First-principles data

r²SCAN predicts that (111) cleavage with Fe replacing Rh atoms at the fracture plane in rhodium metal (space group Fm-3m) (Fe coverage 4.0 atoms nm⁻² or 1 per 4 primitive 1×1 cells, no net cell charge, cleavage through a 2.19 Å interlayer gap) (remark: not checked against measurements; r2SCAN probably overstates the clean faces' magnetism) has a change in unrelaxed cleavage energy per Fe atom with respect to the pristine crystal of 0.02 eV, a maximum traction under rigid separation of 33.9 GPa and a change in peak cohesive stress (σ_max − σ_max,pure)/σ_max,pure of -1.9 %.